Simulation summary

orthorhombic lithium iodate (space group Pmn2$_{1}$) | PBEsol | harmonic average of the effective mass of holes over crystal directions 1.634 m_e | optical transition energy (median) 6.445 eV
rhombohedral AgCd$_{2}$Ga (space group R3m) | LDA | calculated energy band gap 0.00 eV